[r2SCAN+SOC] Nb₂TaSc₃C₆ in C2/m, neutral niobium on the scandium site (site 2 of 2), 36-atom cell, μi = μi(pure element) (remark: doubtful: it includes the strain energy of another functional's geometry): formation energy E_f = -0.1 eV
[PBEsol] Ru2Al3 in I4/mmm, Pt substituting for Al (next to 6 Al and 8 Ru), 1 in 15: D(E) averaged from about 0.4 eV below to about 0.4 eV above EF = 0.281 states/eV per atom
[PET-OMAD-S (machine-learned potential)] InGaNAs in Pmc21, (110) surface, 6.6 Å film: surface energy = 0.6 J/m2
[PBEsol] Co₂Mg₂Ge in P4/mbm: heat of formation = -0.2 eV per atom